First-principles data

When the reaction Zn(C2H5)2* → Zn vacancy + Zn(C2H5)2(g) at a top Zn atom (originally bonded to 4 F and 1 O) on fluorinated wurtzite ZnO(10-10) with 11.9 F/nm² (1.34 nm² slab cell) is calculated with HSE06-D3(BJ)//r2SCAN+rVV10 (remark: not checked against measurements; a state may be metastable; the surface is metastable, as it has a lower form), the etch product desorption energy is 1.38 eV.

We ran HSE on Fe on Al's site in alpha-Al2O3 [R-3c] (in its lowest form at each charge) (remark: the supercell may bias an open shell's anisotropy; not checked against measurements) and found that its change in defect formation energy at -1.5% volumetric strain under hydrostatic deformation, charge state 0 is 104 meV, its change in defect formation energy at +1.5% volumetric strain under hydrostatic deformation, charge state 0 is -100 meV, its ΔE_form (-2% biaxial strain, (001) plane, q = 0) is 235 meV, its ΔE_form (+2% biaxial strain, (001) plane, q = 0) is -226 meV, its E_form(ε = -1%) − E_form(ε = 0), uniaxial σ ∥ [100], q = 0, lowest-energy orientation is 40 meV and its E_form(ε = +1%) − E_form(ε = 0), uniaxial σ ∥ [100], q = 0, lowest-energy orientation is -41 meV.

We ran PBEsol ΔSCF on r2SCAN+rVV10 geometries on a C atom (bonded to H, O and 2 C) of intact adsorbed iPrOH on fluorinated monoclinic HfO2(-111), with 18.3 F per nm² (coverage 0.76 per nm²) (remark: not checked against measurements; the surface is metastable, as it has a lower form; a bond of the surface opens) and found that its core-level C 1s binding-energy shift (relative to C bonded to H, O and 2 C in gaseous iPrOH) is 0.51 eV.

When gaseous ZrCl3I⁻ (doublet, anion of: trichloroiodozirconium) is calculated with ωB97X-D3(BJ), the ZPE is 0.100 eV, the lowest harmonic vibrational wavenumber is 42 1/cm and the maximum harmonic wavenumber ν̃_max is 361 1/cm.

When Mo(110) with 3.6 × 10¹⁴ F atoms/cm² adsorbed onto its 0.5 ML (2×1) phase of threefold-hollow O (1.12 nm² slab cell) is calculated with r2SCAN+rVV10 (remark: from a provisional projection), the mean ICOHP of the intact back bonds to Mo, O before the modification (surface Mo bonded to 1 F of the added atoms) is -2.37 eV and the mean ICOHP of the intact back bonds to Mo, O after the modification (surface Mo bonded to 1 F of the added atoms) is -2.30 eV.

We ran a collision-limit estimate on CCSD(T)//PBE0-D3(BJ) on the gas-phase reaction Ca(MeCp)2 → Ca(MeCp) + MeCp (remark: not checked against measurements) and found that its common logarithm of an upper bound on the high-pressure-limit rate constant in s⁻¹ at 200 °C is -22.3, its common logarithm of an upper bound on the high-pressure-limit rate constant in s⁻¹ at 300 °C is -14.9 and its common logarithm of an upper bound on the high-pressure-limit rate constant in s⁻¹ at 400 °C is -9.7.

We ran HSE06+D3(BJ)//r2SCAN+rVV10 on the Rh_4 cluster on α-cristobalite SiO2(101) with 4.9 Si-CH3 groups per nm² (minimum-energy configuration found, non-reacted with the surface) (remark: the same calculation in r2SCAN+rVV10 missed its lab check; rests on an intact structure that is metastable against reacting with the surface) and found that its average binding energy per atom of the supported cluster, free-atom reference (positive = bound) is 2.26 eV and its energy to split into supported clusters of 2 and 2 atoms is 2.95 eV.

We ran transition-state theory on HSE06-D3(BJ)//r2SCAN+rVV10 on the reaction SnCl4 → SnCl3* + Cl* (opening one of the surface's Si-Si bonds) on Cl-passivated Si(100)-2×1 with each dimer atom bonded to one Cl (1.18 nm² supercell, gas pressure 10 Pa) (remark: r2SCAN+rVV10 missed its lab check on sticking probabilities; a lower path may exist; its electronic state is in doubt) and found that its Arrhenius activation energy of the reaction from the adsorbed state at 250 °C is 2.44 eV, its log10 of the forward rate constant from the adsorbed state (s⁻¹) at 250 °C is -10.8, its common logarithm of the rate coefficient for the reverse process (per second) at 250 °C is 4.8 and its log10 of the forward rate per site in s⁻¹ at 250 °C, ignoring the reverse reaction is -19.7.

We ran ωB97M-V/C-PCM//B3LYP-D4 on the reaction of the F⁻ anion with the silicon nitride model compound SiF3-NH2 to break the Si–N bond under aqueous conditions (extra explicit waters: 3, etchant: 1 M, mechanism: associative) (remark: this method missed its lab check; no saddle was found, so a constrained structure stands in for it; in ωB97M-V/SMD it lies below a neighboring minimum, so is no barrier from that side) and found that its ΔG‡(TS1) vs. separated reactants (Si–F formation, 25 °C) is 32.7 kJ mol⁻¹.

When the point defect C_Ce in ceria (CeO2) [Fm-3m] is calculated with DD-RSH-CAM, the closest carbon–oxygen distance, charge state +4 is 1.25 angstrom, the off-centre displacement of the C atom at charge +4 is 1.44 angstrom, the closest carbon–oxygen distance, charge state 0 is 1.26 angstrom, the off-centre displacement of the C atom at charge 0 is 1.46 angstrom, the closest carbon–oxygen distance, charge state -2 is 1.29 angstrom and the off-centre displacement of the C atom at charge -2 is 1.71 angstrom.

We ran r2SCAN on r2SCAN+rVV10 geometries on the reaction Si-O + H2 → Si-H + H-O of one molecule with one Si-O bond in methyl-terminated OSG (SiCOH) with Me/Si ≈ 0.67 (Si27C18O45H54 cell) (single typical site: bond length 1.64 Å, Si under attack with 3 O and 1 C neighbors, departing O with 2 Si neighbors and a bond angle of 138°) (remark: the same calculation in r2SCAN+rVV10 missed its lab check on reaction energies; the glass is a bond-switching model) and found that its energy change on reaction, starting from the free gas and the gas-free glass (negative when favoured) is 1.25 eV.

When dissociative electron ionisation of an isolated PO2I molecule giving neutral PO2, I⁺ and 2 outgoing electrons is calculated with ωB97M-V//ωB97X-D3(BJ) (remark: not checked against measurements), the thermochemical reaction threshold ΔE(0 K) is 12.43 eV.